With hybrid DFT (HSE06), we obtain for the B8 BaO(10-10) surface (16.2 Å thick film) a surface energy of 0.6 J/m2. With hybrid DFT (HSE06), we obtain for PbZrO4 [I41md, No. 109] a lattice constant a of 6.921 Å, a lattice constant c of 6.667 Å, a density of 7.538 g/cm³, a mean distance to the nearest neighbour of 2.109 Å and a shortest distance between two atoms of 2.095 Å. With LDA+U, we obtain for a (11-20)-oriented slab of GaVO2 (ca. 8 Å thick, in the ordered crystal's own setting, outermost Ga sites occupied by In) (remark: doubtful) a spin polarisation near the Fermi level of -37.16 % and a largest spin moment on one atom of 1.538 μB. With DFT (r2SCAN), we obtain for a neutral Zn vacancy in Zn2Au2MgBa [C2/m, No. 12] (24-atom supercell, referenced to the pure elements) a formation energy of 0.9 eV. Calculations on Nb substituting for Ta in TaW2Mo [P4/mmm] (1 in 8) with vdW-DF2 (remark: doubtful: it includes the strain energy of another functional's geometry) yield a substitution energy of 0.1 eV. Calculations on LaPtAs [P63/mmc] with DFT (LDA) yield a density of states within about 0.4 eV of the Fermi level of 0.388 states/eV per atom. Calculations on ordered Nb2WSi1.5Ge0.5 [Amm2, No. 38] with DFT (LDA) yield a density of states within about 0.4 eV of the Fermi level of 0.590 states/eV per atom and an energy of mixing from Nb2WSi2 and Nb2WGe2 in the P4/mbm structure of 0.587 meV/atom. With DFT (r2SCAN), we obtain for substitutional P on the S site in La6SbTe3S2 [C2/m, No. 12] (substitution level 1/6) a density of states within about 0.4 eV of the Fermi level of 0.510 states/eV per atom. With BEEF-vdW, we obtain for a (110) film of ScZr4N5 (about 10 Å thick ({210} on the underlying cubic axes), with P for the outermost N) a density of states within about 0.2 eV of the Fermi level of 0.369 states/eV per atom. With DFT (r2SCAN), we obtain for L12 Rh3Ti a lattice constant a of 3.821 Å. Measurements on Rh3Ti (Pm-3m) find a = 3.845 Å (AuCu3 type). Calculations on the Zn2Rh3Zr(10-10) surface [P-3m1, No. 164] (3.8 Å thick film) with DFT (PBEsol) yield a surface energy of 2.2 J/m2. With rMGGAC, we obtain for SnPd2Ca [P63/mmc, No. 194] a density of states within about 0.4 eV of the Fermi level of 0.487 states/eV per atom.